Simulation summary

Calculations on Ru$_3$Ti$_4$W in I4/mmm, #139 with GGA-PBEsol yield a bulk modulus K of 224 GPa.
With r²SCAN, we obtain for Al$_5$AsGaP$_5$ in Cm, #8 (+2% biaxial strain in (001), no Poisson relaxation) a softest optical mode frequency at q = 0 (negative if unstable) of 91.72 cm⁻¹, a one-third of the trace of the high-frequency dielectric tensor of 7.921 and a long-wavelength index of refraction (isotropic average) of 2.814.